DFT results

polar Pca2_1 Hf0.5Zr0.5O2(111) slab between the (0001) faces of two ruthenium electrodes shorted together, 6 cation planes thick, ordered alloy, hcp Ru strained to fit the film, abrupt single-domain model, polarization counted from cubic fluorite, with 1/2 O removed for each outermost cation at its top interface, polarized away from the top interface, at the interface that the polarization points toward by r2SCAN+rVV10 (remark: not checked against measurements) => areal density of contacts from the film's Hf to the electrode's Ru 13.3 per nm², shortest length of contacts from the film's Hf to the electrode's Ru 2.97 Å, mean length of contacts from the film's Hf to the electrode's Ru 3.28 Å